Simulation summary

According to PBEsol ΔSCF on r²SCAN+rVV10 geometries, a Si atom (bonded to 2 H and 2 I) of intact adsorbed SiH2I2 on pristine β-Si3N4(0001) (adsorption density 0.67 nm⁻²) (remark: its lab check passed, but had no case like this; the surface is metastable, as it has a lower form; at best metastable, as a reacted form is lower) has a Si 2p3/2 binding energy (referenced to the vacuum level of the adsorbate-free surface, calibrated to one measured line) of 107.71 eV and a Si 2p3/2 core-level shift with respect to the substrate line of 0.98 eV.
At the level of a mean-field microkinetic model on RPBE//rev-vdW-DF2 (worse than guessing on published processes), thermal ALD of RhAl on Al/Rh-terminated RhAl(110) from Rh(Me-amd)(CO)2, then AlH3(N(CH3)3) (doses: 10 Pa for 2 s then 100 Pa for 10 s, with 5 s purges, Me-amd: N,N'-dimethylacetamidinate) (remark: this model missed its lab check; growth from the precursor alone may be false; the precursor already loosens a ligand as it lands; the model has no sink for the precursor's carbon, so any that stays limits growth; unlimited, CVD-like growth from an endless supply of gas, off the film's composition, with solid C favoured; the co-reactant alone keeps depositing its own metal; not yet steady) shows a net number of Al atoms deposited per unit area per cycle at 300 °C of 1.4e+06 atoms/nm² and a net number of Rh atoms deposited per unit area per cycle at 300 °C of 2800 atoms/nm².
According to r²SCAN+rVV10, the band of the antisymmetric C-H stretch of CH2 bonded to N and Ru (one mode per cell) at the reacting site after the step NMe2* → MeN=CH2* + H* (earlier: NMe2 is adsorbed alone) on bare Ru(0001) surface (1.0 nm² supercell) (remark: not checked against measurements; the product may have lower forms) has an infrared intensity I⊥ (per cell, field perpendicular to the surface plane) of 0.0 km/mol.
According to r²SCAN+rVV10, polar orthorhombic HfO2 (space group 29) with a cation-site Ti fraction of 12.5% (Hf28Ti4O64 SQS (one configuration), (001) film strained biaxially by 0%, collective polarization reversal with role reversal of polar and spacer layers) has a saddle-point volume per cation site of 32.93 Å³ and a calculated band gap (at the transition state) of 3.4 eV.
According to r2SCAN, scandium diffusing by the vacancy mechanism in zirconium disilicide (ZrSi2) (space group No. 63) (substitutional on the Zr site, bound to V_Zr, lattice parameters c < a < b) (remark: not checked against measurements; activation energies built on it missed their lab check) has a migration energy along [100] of 5.01 eV, an upper estimate of the hopping barrier for two-dimensional migration within the (010) plane of 5.10 eV, an upper bound on the migration barrier for three-dimensional diffusion of 5.39 eV and an E_saddle,max (solute hops) − E_min (solute–vacancy pair) of 4.89 eV.
At the r²SCAN+rVV10 level, a Cl atom (bonded to W; accepting an H bond from O; one of 2 alike) of intact adsorbed WCl6 on hydroxylated monoclinic HfO2(-111), with 2.3 terminal OH and 2.3 bridging OH per nm² (coverage 0.76 per nm²) (remark: at best metastable, as a reacted form is lower; a bond of the surface opens) shows a d_Cl-W of 2.34 Å, an acceptor···H separation in the H bond accepted from O–H of 2.32 Å and a height along the surface normal, measured from the adsorbate-free slab's topmost heavy atom of 1.8 Å.
At the harmonic transition-state theory on RPBE//rev-vdW-DF2 level, the elementary step SiF2* + * → SiF* + F* on Pt(111) shows a log10(kf/s⁻¹) at 200 °C of -5.7, a log10(kf/s⁻¹) at 300 °C of -2.5, a log10(kf/s⁻¹) at 400 °C of -0.3, a log10 of the reverse reaction rate per site in s⁻¹ at unit coverages and 300 °C of 12.2 and a log10 γ at 300 °C, γ = reaction probability per gas-surface collision of 0.0.
According to LAK on r²SCAN geometries, a Zn atom (bonded to 4 O; 2.53 Å from the defect) at interstitial H (charge +1; as a hydroxyl; nearest metals Zn at 2.5 Å, In at 2.6 Å, In at 2.7 Å, Zn at 2.9 Å and In at 3.1 Å) in amorphous phase of In-Ga-Zn-O with 2:1:2 cation stoichiometry (remark: such values missed their lab check; a learned potential made the glass) has a zinc-67 quadrupolar coupling C_Q of -16.3 MHz.
According to BEEF-vdW on rev-vdW-DF2 geometries, an ordered monolayer of C6H6O (R-OH → RO* + ½ H2, R = phenyl) on clean NiAl(110) surface (surface density 3.46 molecules per nm², 2 in each cell) (remark: this kind of calculation missed its lab check; such changes were mostly too negative) has a ΔΦ of -1.07 eV.
At the ωB97M-V/SMD//B3LYP-D4 level, the aqueous cleavage of the Si-H bond of Si(OH)-H on an edge of a ten-atom cage cut from silicon and capped with H, as on a (100) face (a cluster model of silicon) by HF with H3O⁺ (explicit solvation by 3 extra waters, 1 molar etchant in preassociated form, associative channel) (remark: this method missed its lab check) shows a gas-phase electronic energy term in the Gibbs free energy barrier ΔG‡ at 25 °C of 22.8 kJ/mol, an implicit-solvent correction to the activation free energy at 25 °C of -4.7 kJ/mol, a ZPE part of the Gibbs barrier (25 °C) of -0.2 kJ/mol, a finite-temperature enthalpy correction to the Gibbs free energy barrier (without ZPVE) at 25 °C of 2.3 kJ/mol and a -TΔS term in the Gibbs free energy barrier at 25 °C of 52.7 kJ/mol.
At the harmonic transition-state theory on rev-vdW-DF2 level, the reaction IrCl(CO)3* → IrCl(CO)2* + CO* on Ir(111) precovered with 5.8 NH per nm² (1.03 nm² cell) (remark: this method missed its lab check on clean surfaces' barriers; a bond is so stretched that an adsorbate may be little more than its pieces; the layer rearranges into a higher form than its reference, and a lower one may exist; may be too fast, as any rise to the separated fragments isn't counted) shows a log10(kf/s⁻¹) at 200 °C of 8.8, a log10(kf/s⁻¹) at 300 °C of 9.3 and a log10(kf/s⁻¹) at 400 °C of 9.7.
At the rev-vdW-DF2 level, an ordered monolayer of the alkyne C14H26 (R-C≡CH → RCC* + ½ H2, R = dodecyl) on pristine Ni(111) (surface density 4.81 molecules per nm², 1 in each cell) (remark: not checked against measurements) shows an average reaction energy per adsorbate (uncoated surface and gas as reference, negative = favourable) of -2.77 eV, an energy change per unit area on reaction of the gas with the uncoated surface (negative if energy is released) of -13.3 eV/nm² and a work function of the surface without the monolayer of 5.36 eV.